Computed values

ZnS in the cubic F-43m structure with 6.25% of the S atoms replaced by I (1.6×10²¹ cm⁻³), neutral dopants arranged periodically, fixed undoped r2SCAN cell, without spin-orbit interaction by TASK on r²SCAN geometries (remark: not checked against measurements; the conduction band edge is ill-defined) → shift of the lowest split CBM level upon doping -0.452 eV, lowest-sublevel spectral weight of the split conduction band minimum (CBM) 46 %, doping-induced shift of the second-lowest level of the split conduction band edge 0.414 eV, spectral weight carried by the second-lowest level arising from the conduction-band-edge splitting 52 %
γ-InSe (R3m) with Br on 6.25% of the Se sites (1.1×10²¹ cm⁻³), bulk layered crystal, periodic array of neutral dopants, site beside 3 In (in its layer's upper half, along z), at the undoped r2SCAN+rVV10 lattice, site symmetry 3m, no spin-orbit coupling by r²SCAN on r²SCAN+rVV10 geometries (remark: not checked against measurements; another form is close in energy, and other methods may prefer it; its carriers are neither clearly free nor bound; the conduction band edge is ill-defined) → doping-induced shift of the lowest sublevel of the split conduction band edge (majority spin) -0.393 eV, spectral weight of the lowest sublevel of the split conduction band edge (majority spin) 18 %, doping-induced shift of the second-lowest majority-spin CBM sublevel 0.018 eV, SW of the second-lowest conduction-band-edge sublevel, majority spin 80 %